Formula & Space group & System & Theory & Remark & Calculated band gap [eV] & experimental value \\
\hline
ScPdAg & Cmcm & on the lattice of ScPdZn & OFR2 & - & 0.00 & - \\
ZrHf2N2 & R-3m & - & HSE06 & - & 0.00 & - \\
otavite (CdCO3) & - & at 3 GPa & M08-HX & - & 8.25 & - \\
Pb4CGe3 & P-4m2 & - & HSE12 & - & 0.00 & - \\
HgCsBrCl2 & P21/m & - & HSE06 & - & 4.08 & - \\
TlK2AsCl6 & R3 & -0.8% biaxial strain in the (11-20) plane & DD-RSH-CAM & - & 4.12 & - \\
SnInCu10 & C2/m & - & r2SCAN+SOC & - & 0.00 & - \\
H4GeNCl3 & R3 & - & evGW@r2SCAN & - & 5.57 & - \\
Co2RhIr2 & Cmcm & - & HSE06 & doubtful: the cell isn't fully relaxed & 0.00 & - \\
GaZnAg2 & Fmmm & - & HSE06 & - & 0.00 & - \\
CdCu2GeSe4 & I-42m & on the lattice of Cu2CdSnSe4 & HSE12 & - & 1.03 & unstrained CdCu2GeSe4 (stannite, I-42m): band gap 1.29 eV (300 K, indirect) \\
GaAgSe2O8 & C2/m & -3% biaxial strain in the (001) plane, other dimensions held & HSE06 & - & 3.26 & - \\